| crystal | symmetry | theory | result |
|---|---|---|---|
| monoclinic GaB3P3Sb | #8 | GGA-PBEsol | formation energy -0.11 eV/atom |
| tetragonal AlGaPbO4 | #125 | GGA-PBEsol | elastic Debye temperature θD 299.0 K |